Computed values

intermediate in the aqueous cleavage of the Si-Si bond of Si(BH3⁻)(SiH3)(OH)-SiH3 (a cluster model of silicon with boron) by HF, 3 further explicit waters, etchant at 1 mol/L, direct path with no adduct; at this point: with the bond broken and a new group on the center; ωB97M-V/SMD//B3LYP-D4; IAO-derived charge of the silicon center: 1.23 e; q_IAO(leaving Si): -0.24 e; WBI of the newly formed Si–F bond: 0.57
second transition state in the aqueous cleavage of the Si-C bond of Si(OH)3-CH2SiH3 (a cluster model of SiC or SiCO) by HF, 4 further explicit waters, etchant at 1 mol/L, dissociative path; at this point: Si-F forms and 2 H transfers; ωB97M-V/SMD//B3LYP-D4; IAO-derived charge of the silicon center: 1.86 e; q_IAO(leaving C): -0.89 e; bond order (Wiberg) of the nascent Si–F bond: 0.07
the third transition state in the aqueous cleavage of the Si-Si bond of SiH(OSiH3)(SiH3)-SiH3 (a cluster model of silicon's native oxide) by OH⁻, 3 further explicit waters, etchant at 1 mol/L, associative path; at this point: H transfer; ωB97M-V/SMD//B3LYP-D4; IAO-derived charge of the silicon center: 1.18 e; q_IAO(leaving Si): -0.04 e
third intermediate in the aqueous cleavage of the Si-H bond of Si(NH2)3-H (a cluster model of hydrogen-rich nitride or polysilazane) by water, 3 further explicit waters, in pure water, associative path; at this point: with the bond broken and a new group on the center; ωB97M-V/SMD//B3LYP-D4; IAO-derived charge of the silicon center: 1.79 e; q_IAO(leaving H): -0.58 e